We ran r²SCAN on a (10-10)-cut slab of Sc3RhCu2 (slab thickness ca. 8 Å, Miller indices {211} in the underlying cubic lattice, Ag substitution at the outermost Cu positions) and found that its work function is 3.49 eV.

When Y2ScGaC2O2 [P2/m] is calculated with r²SCAN, the density is 4.930 g/cm³, the mean distance to the nearest neighbour is 2.154 Å, the lattice constant a is 6.048 Å, the lattice constant b is 3.514 Å, the lattice constant c is 11.23 Å and the β of the conventional cell is 100.4 °.

We ran PET-OMat-S+D3(BJ) (machine-learned potential) on substitutional sulfur on the antimony site (site 1 of 2) in Ga7As5Sb2 [Cm] (site fraction 1/6) and found that its substitution energy is -0.98 eV.

We ran r²SCAN+rVV10 on a sheet of MgPSe3 [R-3] (3 layers) and found that its hole mass (harmonic mean over directions) is 0.560 m_e.